- La4GeSeS2 (P2/m): r2SCAN+rVV10 elastic constant C44 61.8 GPa, elastic constant C55 61.5 GPa, elastic constant C66 45.0 GPa, elastic constant C15 -25.8 GPa, elastic constant C25 23.8 GPa, elastic constant C35 0.0 GPa
- Sr3CaSb2S (Immm): r2SCAN+rVV10 K/G 1.60, longitudinal speed of sound 4.27 km s⁻¹, sound velocity vT (shear mode) 2.50 km s⁻¹, vm 2.77 km s⁻¹, TD 253 K, theoretical minimum κL 0.49 W m⁻¹ K⁻¹
- wurtzite-derived Mg2SbN3 (Cmc21): r2SCAN+SOC SOC-induced valence-band spin splitting 2 meV, spin splitting of the conduction band 0.00 meV
- LaIr2SnAs (P4/nmm): DFT-HSE06 theoretical fundamental gap including spin–orbit effects 0.00 eV
- Rb2CuCl4·2H2O (P42/mnm): DFT-r2SCAN valence-band effective DOS at room temperature 3.8e+19 per cm³, separation of the two highest valence bands in the VBM spin channel 0.21 eV, absolute energy difference between the majority- and minority-spin VBMs 0.17 eV
- Rb2Cr2O7 (rubidium dichromate) (C2/c): DFT-r2SCAN Cr quadrupolar coupling magnitude 11.6 MHz, highest nuclear quadrupole resonance frequency of chromium 5.88 MHz
- Sc4SbS2 (Cmcm): DFT-r2SCAN Sc 3d PDOS at EF (states/eV/Sc atom) 0.57, Sb 5s PDOS at EF (states/eV/Sb atom) 0.002, Sb 5p PDOS at EF (states/eV/Sb atom) 0.037, S 3p PDOS at EF (states/eV/S atom) 0.027
- MnCoRuGe (F-43m): DFT-r2SCAN volume-specific absorption cross-section σ_abs/V of a small sphere in H₂O (400–700 nm) 8.5 μm²/μm³, volume-specific absorption cross-section σ_abs/V of a small sphere in H₂O (700–1350 nm) 4.6 μm²/μm³